Simulation summary

| formula | symmetry | system | method | remark | net spin magnetisation per cell [μB] | largest atomic spin magnetic moment [μB] |
|---|---|---|---|---|---|---|
| In5AlP6 | #115 | neutral In monovacancy (site 3 of 3), 24 atoms/cell | DFT (PBE) | doubtful: the moment doesn't fit the electron count, so bands are partly filled on this k-mesh | 1.344 | 0.167 |
| sphalerite-type cadmium(II) telluride | - | neutral Cd monovacancy, 32 atoms/cell | HSE06 hybrid DFT | - | 2 | 0.164 |
| SiGe5N8 | #6 | neutral N monovacancy (site 3 of 8), 28 atoms/cell | PBE+D3(BJ) | doubtful | 0.118 | 0.028 |
| w-BN | P63mc | neutral B interstitial, 48-atom cell | DFT (PBE) | doubtful: the cell isn't fully relaxed | 1 | 0.364 |